DFT results

crystal, case, functional, shortest N–Co bond length between adsorbate and surface [Å], longest C-N bond length in the adsorbate [Å], C–C bond distance in the adsorbate [Å]
Me-amd adsorbed on Co(0001), "Me-amd: N,N'-dimethylacetamidinate", rev-vdW-DF2, 1.95, 1.47, 1.50